First-principles data

* KSrBi(BO3)2 (P21/m, monoclinic): r2SCAN+rVV10 m*_DOS,e 1.00 m_0, DOS effective mass md* for holes 3.37 m_0, minimum energy separation to the next conduction band for states near the CBM 0.00 eV, m*e along the lightest axis 0.57 m_0, maximum directional electron effective mass 0.67 m_0, energy separation between the CBM and the opposite-spin conduction band edge 0.00 eV
* Bi3GeVMoO12 (P2, monoclinic): DFT-r2SCAN formation energy per atom -1.86 eV/atom
* AgAuSc2O4 (P2/m, monoclinic): r2SCAN+rVV10 formation energy per atom -2.51 eV/atom
* Nb6BiTe (P4/nmm), interstitial H: DFT-r2SCAN (remark: in a cell of 32 atoms) single-atom hydrogen binding energy in the host 0.54 eV, relaxation volume of one H interstitial 3.1 Å^3